r2SCAN meta-GGA run on ScMoGe (11-21) (#189) finished: surface formation energy = 1.69 J m-2
r2SCAN meta-GGA run on TiSiS (#129) finished: bulk modulus = 137 GPa
r2SCAN+rVV10 run on NaBa5As2O (I4/mcm) (remark: the magnetic order is undecided) finished: highest magnetic moment on any atom = 0.09 μB, magnetisation μ_0M = 0.03 T, magnitude of the spin polarization at the Fermi level = 76 %
r2SCAN meta-GGA run on In15IrV15SbO64 (#1) finished: cell volume per atom = 11.1 Å³/atom
r2SCAN meta-GGA run on Nb9Mo2C9 (130) (#2) finished: WF = 3.73 eV
r2SCAN meta-GGA run on La18Pd15ZnSn14 (#38) finished: ΔH_f = -0.86 eV per atom
HSE06 hybrid DFT run on Li4Be4Sb3As (I-42m) finished: calculated smallest direct gap = 1.73 eV, calculated band-gap energy (incl. SOC) = 1.51 eV
HSE06 hybrid DFT run on CsNd2CuSe3S (#63) (remark: 4f levels left out) finished: calculated smallest direct gap = 1.80 eV